Calculated properties

compound & space group & case & functional & optical constant k at λ = 193 nm \\
\hline
Au & Fm-3m & -1.5% biaxial strain in the (111) plane & PBEsol & 1.365 \\